Y2SnI2 (space group R-3m, rhombohedral) by r2SCAN+rVV10 → mh* (ab plane) 0.51 mₑ, m*h,∥c 7.9 mₑ
RbAcS2 (space group R-3m, rhombohedral) by r2SCAN+rVV10 → mh* (ab plane) 2.0 mₑ, m*h,∥c 5.0 mₑ
C13H13OP (space group Pc, monoclinic) by r2SCAN+rVV10 → m*h,∥c 4.8 mₑ, hole eff. mass (b direction) 7.4 mₑ, hole effective mass along a* 47 mₑ
ZnIn2Se3S (space group P1) by r2SCAN+rVV10 → mh* at 19° from [1−10] 0.45 mₑ, effective hole mass along a direction tilted 19° from the c axis 0.70 mₑ, mh* at 21° from [11−1] 1.9 mₑ
K4CaUSi4O14 (space group P-4n2, tetragonal) by r2SCAN → mh* (ab plane) 14 mₑ, m*h,∥c 48 mₑ
Ca2CdBiSb (space group Cmc21) by r2SCAN+rVV10 → m*h,∥c 0.093 mₑ, hole eff. mass (b direction) 0.38 mₑ, hole effective mass along the a axis 0.51 mₑ
Li3Pm2TmSe6 (space group C2/m, monoclinic) by r2SCAN → mh* (⊥ ab plane) 0.34 mₑ, hole eff. mass (b direction) 1.9 mₑ, hole effective mass along the a axis 1.9 mₑ
Rb2Li2SiO4 (space group P-1, triclinic) by r2SCAN → mh* at 18° from [11−1] 2.8 mₑ, mh* at 14° from [1−11] 6.8 mₑ
BaYCuS3 (space group P21/m) by r2SCAN → hole eff. mass (b direction) 0.57 mₑ, mh* at 8° from [101] 12 mₑ
PrGdAg2O4 (space group P-3m1) by r2SCAN → mh* (ab plane) 2.7 mₑ, m*h,∥c 8.0 mₑ
HfNAt (space group Pmmn) by r2SCAN+rVV10 → hole effective mass along the a axis 0.13 mₑ, m*h,∥c 1.3 mₑ, hole eff. mass (b direction) 2.7 mₑ
SrPbU2O8 (space group R-3m) by r2SCAN → mh* (ab plane) 1.2 mₑ
Cs2NaLiTe2 (space group Ibam, orthorhombic) by r2SCAN+rVV10 → m*h,∥c 1.0 mₑ, hole effective mass along the a axis 1.0 mₑ, hole eff. mass (b direction) 4.0 mₑ
Re2O4Cl5 (space group P-1) by r2SCAN+rVV10 → mh* at 2° from [01−1] 19 mₑ
K2PdS2 (space group Immm, orthorhombic) by r2SCAN → hole effective mass along the a axis 0.73 mₑ, hole eff. mass (b direction) 3.9 mₑ, m*h,∥c 25 mₑ
Sr7Sn(BO3)6 (space group R-3) by r2SCAN → mh* (ab plane) 15 mₑ, m*h,∥c 26 mₑ
Sr3GeS4 (space group Pmm2) by r2SCAN+rVV10 → hole effective mass along the a axis 0.40 mₑ, m*h,∥c 0.80 mₑ, hole eff. mass (b direction) 5.0 mₑ
Ba2SrSnSe4 (space group P2/m, monoclinic) by r2SCAN+rVV10 → mh* (⊥ ab plane) 0.61 mₑ, hole eff. mass (b direction) 0.90 mₑ, hole effective mass along the a axis 1.1 mₑ
PbIrCl6 (space group P-1) by r2SCAN+rVV10 → mh* at 22° from [1−11] 1.3 mₑ, mh* at 14° from [11−1] 1.6 mₑ, effective mass of holes at 26° to the b-axis 14 mₑ
C16H8F2N2O2 (space group P21/c, monoclinic) by r2SCAN+rVV10 → hole effective mass along the a axis 2.6 mₑ, hole eff. mass (b direction) 3.9 mₑ
γ-Y2Si2O7 (space group P21/c, monoclinic) by r2SCAN → hole effective mass at 33 degrees from the crystallographic a direction 2.4 mₑ, mh* (33° from c*) 3.3 mₑ, hole eff. mass (b direction) 4.4 mₑ
La3AgSiS7 (space group P63, hexagonal) by r2SCAN → mh* (ab plane) 1.9 mₑ, m*h,∥c 5.8 mₑ
PtAuTeO6 (space group C2/c, monoclinic) by r2SCAN → hole effective mass at 26 degrees from the crystallographic a direction 1.7 mₑ, mh* along [101] 2.9 mₑ, hole eff. mass (b direction) 6.3 mₑ
Rb3Sm2TmTe6 (space group C2/m, monoclinic) by r2SCAN+rVV10 → hole effective mass along the a axis 0.38 mₑ, hole eff. mass (b direction) 0.38 mₑ, mh* (⊥ ab plane) 2.5 mₑ